Calculated properties

Q: What does r²SCAN+rVV10 give for the reaction NH2(surface) + HBr(g) → Br(surface) + NH3(g) on Br-substituted AlN(0001) (3.0 NH2 replaced per nm², top Al initially 75% NH2-capped and 25% NH3-capped) (1.00 nm² slab cell) (remark: not checked against measurements; a rebuilt layer, which a real surface needn't reach; the polar slab has an unscreened field)?
A: The average reaction energy from zero to this coverage is -0.88 eV and the ΔE_r averaged over the coverage interval starting at 1.0 nm⁻² and ending at this coverage is -0.85 eV.

Task: estimate the r²SCAN+rVV10 result for 3-atom Rh nucleus on an Ir(111) substrate (no chemical reaction with the support) (remark: this method missed its lab check).
Answer: energy of the heaped or upright form less the flat-lying form 2.16 eV

Q: What does HSE06 give for substitutional Te on the O site (Te_O) in monoclinic zirconium(IV) oxide (lowest formation energy configuration for each q) (remark: the supercell may bias an open shell's anisotropy; not checked against measurements)?
A: The Fermi level above E_V at which the stable charge state changes between 0 and -1, for a hydrostatic volume change of -1.5% is 4.947 eV, the Fermi level above E_V at which the stable charge state changes between 0 and -1, for a hydrostatic volume change of +1.5% is 4.888 eV, the thermodynamic transition level ε(0/-1) relative to the valence band maximum under -2% biaxial strain in the (001) plane is 4.992 eV, the thermodynamic transition level ε(0/-1) relative to the valence band maximum under +2% biaxial strain in the (001) plane is 4.886 eV, the (0/-1) charge transition level above the VBM at -1% strain under uniaxial stress along [100] is 4.951 eV and the (0/-1) charge transition level above the VBM at +1% strain under uniaxial stress along [100] is 4.870 eV.

Q: What does optB88-vdW//r²SCAN+rVV10 give for ZrCl4 adsorbed on a full inhibitor layer of butanethiol (bound by BuSH → C4H9* + S* + ½ H2; 2.7 per nm²) on clean W(110) surface (in-plane cell area 1.48 nm²) (remark: not checked against measurements)?
A: The molecular ΔE_ads (negative for binding) is -1.22 eV.

Q: What does r²SCAN ΔSCF on r²SCAN+rVV10 geometries give for an F atom (bonded to Si of the surface) of reacted PF5 (split into F4HOP (with OH from the slab, with no bond to the surface) and F (on Si)) on α-cristobalite SiO2(101) with 4.9 single silanols per nm² (coverage 0.61 per nm²) (remark: not checked against measurements; other products may be lower)?
A: The F 1s BE shift (ref. average of the inequivalent P-bonded F atoms in PF5 gas) is -2.37 eV, the initial-state part of the F 1s shift (relative to F bonded to P in gaseous PF5, the mean over its unlike such atoms) is -1.16 eV and the final-state (screening) part of the F 1s shift (relative to F bonded to P in gaseous PF5, the mean over its unlike such atoms) is -1.21 eV.

Q: What does r²SCAN+rVV10 give for one Sr atom on an ideal, vacancy-free GaS ML membrane (freestanding) (remark: not checked against measurements)?
A: The barrier to cross the sheet from its most stable binding site is 3.33 eV.

Q: What does rev-vdW-DF2 give for the Hf adatom defect in free-standing monolayer InSe (remark: the same atoms are lower as another defect; such values missed their lab check)?
A: The (+/0) level relative to the valence band maximum is 0.35 eV, the (+/0) level's depth below the conduction band minimum is 1.11 eV and the charge-state transition energy E(+1/0) on the absolute vacuum scale is -5.80 eV.

Q: What does HSE06 on r²SCAN geometries give for an O atom (bonded to 2 In and 1 Ga; 2.69 Å from the defect) at an O vacancy holding two H (charge 0; as two H on metals; the missing O was bonded to 2 In and 1 Ga; nearest metals Ga at 1.8 Å, In at 2.3 Å, In at 2.4 Å, Ga at 3.2 Å and Ga at 3.4 Å) in low-density amorphous InGaZnO4 (5.24 g/cm³) (remark: such values missed their lab check; a learned potential made the glass)?
A: The NQCC C_Q for ¹⁷O is 4.19 MHz.

Task: estimate the HSE06 result for O vacancy in the vicinity of the a-InGa3Zn2O8/a-HfO2 interface (layer: amorphous InGa3Zn2O8, distance from interface 1: 5.0 Å, bonded atoms: 2 Ga + 1 Zn) (remark: one site in one model; one charge is only metastable; includes a wider rearrangement of the stack; a lower structure may be missing; this method missed its lab check; includes rebonding).
Answer: vertical transition level relative to the a-InGa3Zn2O8 valence band maximum, q = +1 → +2 1.17 eV, ionic relaxation energy in charge state +2 after a vertical transition from charge state +1 3.41 eV and mass-weighted displacement ΔQ between charge states +2 and +1 20.1 amu^½ Å

Q: What does rev-vdW-DF2 give for substitutional C at a lattice site 0.7 Å below the stepped Mo(321) surface (C shifts off the site during geometry optimization) (remark: metastable, as a structure with a displaced host atom lies lower)?
A: The height of C relative to the top atomic plane of the clean surface is -1.57 Å, the C displacement from the ideal lattice site is 1.13 Å, the closest carbon–molybdenum contact distance is 2.10 Å, the C Bader charge is -1.23 e and the maximum host-atom displacement is 0.20 Å.

Task: estimate the r²SCAN result for Cl on O's site in amorphous In-Zn oxide (In:Zn = 2:1) (charge +1, as a chloride ion, with Cl bonded to In at 2.62 Å, In at 2.65 Å, In at 2.72 Å, In at 2.90 Å) (remark: a learned potential made the glass).
Answer: harmonic wavenumber of the highest localised defect vibration (host immobilised) 261 cm^-1 and net charge on that Cl (Bader partitioning) -0.68 e

Q: What does r²SCAN+rVV10 give for the reaction Si-O + H2O → Si-OH + H-O of one molecule with one Si-O bond in Si30C10O55H30 supercell representing OSG (SiCOH) with 1 terminal methyl per 3 Si (at one 1.63 Å bond picked for a low product, with the attacked Si bonded to 3 O and 1 C, and the leaving O to 2 Si at an angle of 151° to the bond, before the molecule comes) (remark: the glass is a bond-switching model)?
A: The net atomic charge on the attacked Si (Bader) is 3.15 e and the Bader charge on the leaving O atom is -1.65 e.

Task: estimate the HSE06 result for the Co interstitial (Co_i) in alpha-aluminum(III) oxide (space group R-3c) (μ_tot(q = +2) = 3 μB, μ_tot(q = +1) = 2 μB) (remark: such barriers missed their lab check, and real ones can be far lower).
Answer: classical activation energy for electron capture at charge +2, from the CC diagram 2.35 eV, ΔE_b for e⁻ capture (Marcus), initial charge state +2 2.15 eV, classical barrier to hole trapping by the defect in charge state +1, from configuration-coordinate curves 1.11 eV and Marcus hole-capture barrier, q = +1 1.09 eV

Task: estimate the a mean-field microkinetic model on optB88-vdW//rev-vdW-DF2 (worse than guessing on published processes) result for thermal ALD of Al3Ti on Al-terminated Al3Ti(110) from TiBr4, then Al(C2H5)3 (doses: 10 Pa for 2 s then 100 Pa for 10 s, with 5 s purges) (remark: this model missed its lab check; saturation is unsure, as dense layers rebuild the surface; no growth of Al3Ti, with solid TiC favoured; that may be false, as this functional puts deposition too far uphill; the outcome rests on a by-product's vapour pressure, which is very unsure).
Answer: net per-cycle Al growth at 200 °C 0.00 atoms/nm² and net per-cycle Ti growth at 200 °C 0.00 atoms/nm²

Q: What does transition-state theory on optB88-vdW//r²SCAN+rVV10 give for tricarbonyl(1,3-cyclohexadiene)ruthenium adsorbed on bare TiSi2(001) in the C54 phase (1.57 nm² supercell, gas pressure 10 Pa) (remark: not checked against measurements; includes a rearrangement of the surface; the adsorbed molecule has a nearly broken bond; the slab has a lower form)?
A: The log10(equilibrium coverage) of the molecularly adsorbed species at 250 °C, as a fraction of sites and with reactions neglected is 0.0.

Task: estimate the PBEsol result for P diffusion within the Σ5 symmetric tilt grain boundary with (210) boundary plane and [001] tilt axis in fcc Cu (remark: the same calculation in r2SCAN missed its lab check).
Answer: Q = E_f + E_m along [001] (E_f = 0 if no defect must form) 0.89 eV, Q = E_f + E_m along [1-20] (E_f = 0 if no defect must form) 1.39 eV, activation energy in the easiest direction minus the bulk value -0.75 eV and ΔQ + E_seg for the direction of lowest activation energy, with ΔQ = Q_gb − Q_bulk -1.60 eV